Calculated properties

Within optB88-vdW//rev-vdW-DF2, Me-amd* + SiH* formation from SiHN(C(CH3)(NCH3))(CH3)* on a (111)-oriented Ir surface (Me-amd: N,N'-dimethylacetamidinate) (remark: the same calculation in rev-vdW-DF2 missed its lab check) is found to have an energy barrier for the surface reaction from the adsorbed initial state of 0.23 eV.
the elementary step RhCl2* + * → RhCl* + Cl* on Rh(111) was studied in RPBE//rev-vdW-DF2, where its energy barrier for the surface reaction from the adsorbed initial state equals 0.29 eV.
Within RPBE//rev-vdW-DF2, splitting of chemisorbed SiBrCH3 into adsorbed SiCH3 and a bromine adatom on Si-terminated MoSi2(112) with the tetragonal structure is found to have an energy barrier for the surface reaction from the adsorbed initial state of 0.21 eV.
Within r2SCAN+rVV10//rev-vdW-DF2, the reaction CHNH* → HCN* + H* on Al/Rh-terminated RhAl(110) (remark: the same calculation in rev-vdW-DF2 missed its lab check; further bonds break past the saddle) is found to have an energy barrier for the surface reaction from the adsorbed initial state of 1.63 eV.